Calculated properties

gaseous YCl3(NCMe)⁻, doublet, rearranged, anion of: (acetonitrile)trichloroyttrium | ωB97X-D3(BJ) | Y partial atomic charge (Hirshfeld): 0.53 e | Hirshfeld atomic charge of each Cl: -0.40 e | Y Hirshfeld spin population: 0.15 | unpaired spin population on each chlorine from Hirshfeld analysis: 0.01